Calculated properties

With TM, we obtain for Hf2Ti2Cr3N7 (space group R3m) (at 12 GPa) a density of states within about 0.4 eV of the Fermi level of 0.270 states/eV per atom, a spin polarisation near the Fermi level of -40.02 % and a largest spin moment on one atom of 2.174 μB.
Calculations on Cu4PtNi (space group Pm) with r2SCAN meta-GGA yield a density of states within about 0.4 eV of the Fermi level of 0.535 states/eV per atom.
Calculations on Ag12In3Sn (space group P4/mmm) with r2SCAN+D3(BJ) yield a density of states within about 0.4 eV of the Fermi level of 0.281 states/eV per atom.
With DFT-LDA, we obtain for TiSn2NbTe8 (space group P3m1) a density of states within about 0.4 eV of the Fermi level of 0.595 states/eV per atom.
Calculations on SrCa2Pd9 (space group R-3m) with GGA-PBEsol (remark: doubtful: the average over energy may be far from the value at the Fermi level itself, and can even change the other way) yield a density of states within about 0.4 eV of the Fermi level of 0.640 states/eV per atom.
With MGGAC, we obtain for Zr8SiC3 (space group R-3m) a density of states within about 0.4 eV of the Fermi level of 0.475 states/eV per atom.
With rSCAN, we obtain for In2Al4N3As3 (space group P3m1) (+3% shear strain between [0001] and [1-100]) a density of states within about 0.4 eV of the Fermi level of 0.071 states/eV per atom.
With GGA-PBEsol, we obtain for B3Al4As6Sb (space group Imm2) a density of states within about 0.4 eV of the Fermi level of 0.082 states/eV per atom.
Calculations on Co4Au5 (space group I4/mmm) (spins ferromagnetic) with DFT-LDA yield a density of states within about 0.4 eV of the Fermi level of 1.115 states/eV per atom, a spin polarisation near the Fermi level of -72.98 % and a largest spin moment on one atom of 1.749 μB.
Calculations on Fe6Pt5Ni (space group Immm) (+2% biaxial strain in the (100) plane, other dimensions held) with GGA-PBEsol yield a density of states within about 0.4 eV of the Fermi level of 0.785 states/eV per atom, a spin polarisation near the Fermi level of -35.31 %, a largest spin moment on one atom of 2.923 μB, an energy relative to the unstrained cell of 15.17 meV/atom and a mean in-plane stress, positive in tension of 8.853 GPa.
Calculations on FeMn3Pd3 (space group P1) with TASK yield a density of states within about 0.4 eV of the Fermi level of 0.617 states/eV per atom and a largest spin moment on one atom of 4.173 μB.
With r2SCAN+D3(BJ), we obtain for ZrTaNbWS8 (space group Cm) a density of states within about 0.4 eV of the Fermi level of 0.477 states/eV per atom.
Calculations on In2Al4N3P3 (space group P3m1) with HSE06 hybrid DFT yield a density of states within about 0.4 eV of the Fermi level of 0.029 states/eV per atom.
With SOGGA11, we obtain for Sr4TiCoO8 (space group Cmmm) a density of states within about 0.4 eV of the Fermi level of 0.322 states/eV per atom, a spin polarisation near the Fermi level of -68.91 % and a largest spin moment on one atom of 0.700 μB.
With OFR2, we obtain for Zr2CrWTa4C8 (space group P-1) (+3% biaxial strain in the (001) plane) a density of states within about 0.4 eV of the Fermi level of 0.350 states/eV per atom, a spin polarisation near the Fermi level of 2.29 % and a largest spin moment on one atom of 2.459 μB.
Calculations on Mn3Pt5 (space group P2/m) (-1% biaxial strain in the (001) plane) with HSE06 hybrid DFT yield a density of states within about 0.4 eV of the Fermi level of 0.359 states/eV per atom and a largest spin moment on one atom of 4.277 μB.
Calculations on TaNb2Co2Al7 (space group Cm) (+0.75% uniaxial strain along [010]) with DFT-LDA yield a density of states within about 0.4 eV of the Fermi level of 0.673 states/eV per atom.
Calculations on Zr4Co7Ge6 (space group Im-3m) with TM yield a density of states within about 0.4 eV of the Fermi level of 0.560 states/eV per atom.
With WC, we obtain for La8AsP3Sb4 (space group I4/mmm) (on the lattice of Y8AsP3Sb4) a density of states within about 0.4 eV of the Fermi level of 0.202 states/eV per atom.
Calculations on Au5InF8 (space group R-3m) with SCAN yield a density of states within about 0.4 eV of the Fermi level of 0.697 states/eV per atom.
With r2SCAN meta-GGA, we obtain for Ti3Co2Ni (space group C2/c) (-2.25% uniaxial strain along [001], other dimensions held) a density of states within about 0.4 eV of the Fermi level of 0.597 states/eV per atom, an energy relative to the unstrained cell of 7.390 meV/atom and a uniaxial stress, positive in tension of -7.320 GPa.
With GGA-PBEsol, we obtain for Y3As2Bi (space group P-3m1) a density of states within about 0.4 eV of the Fermi level of 0.217 states/eV per atom.
With r2SCAN+SOC, we obtain for MgZnLa2In2 (space group C2/m) a density of states within about 0.4 eV of the Fermi level of 0.827 states/eV per atom.
With r2SCAN meta-GGA, we obtain for Mn2Pd4InSn (space group R-3m) (no spin) a density of states within about 0.4 eV of the Fermi level of 1.597 states/eV per atom.
With MS1, we obtain for Sn7C7Si2 (space group P3m1) a density of states within about 0.4 eV of the Fermi level of 0.222 states/eV per atom.
Calculations on SrCaIrAuIn4 (space group P1) with GGA-PBEsol yield a density of states within about 0.4 eV of the Fermi level of 0.463 states/eV per atom.
With GGA-PBEsol, we obtain for Ag2SbGaTe4 (space group Fmm2) a density of states within about 0.4 eV of the Fermi level of 0.198 states/eV per atom.
With r2SCAN meta-GGA, we obtain for Zr12AlGaO2 (space group R-3) (+1.5% biaxial strain in the (0001) plane) a density of states within about 0.4 eV of the Fermi level of 0.804 states/eV per atom, an energy relative to the unstrained cell of 5.385 meV/atom and a mean in-plane stress, positive in tension of 3.004 GPa.
With r2SCAN meta-GGA, we obtain for Mg4Ti4FeRu3Ni4 (space group P-43m) a density of states within about 0.4 eV of the Fermi level of 0.410 states/eV per atom.
Calculations on Mg4Sc6HfZr (space group I4/mmm) (-1% biaxial strain in the (001) plane) with r2SCAN meta-GGA yield a density of states within about 0.4 eV of the Fermi level of 1.005 states/eV per atom, an energy relative to the unstrained cell of 0.837 meV/atom and a mean in-plane stress, positive in tension of -0.546 GPa.
Calculations on MnFeCo6Ga4 (space group I4/mmm) with r2SCAN meta-GGA (remark: doubtful) yield a density of states within about 0.4 eV of the Fermi level of 0.370 states/eV per atom, a spin polarisation near the Fermi level of 11.97 % and a largest spin moment on one atom of 3.286 μB.
Calculations on Ir5RhCo10 (space group C222) with GGA-PBEsol yield a density of states within about 0.4 eV of the Fermi level of 1.472 states/eV per atom, a spin polarisation near the Fermi level of -8.86 % and a largest spin moment on one atom of 1.329 μB.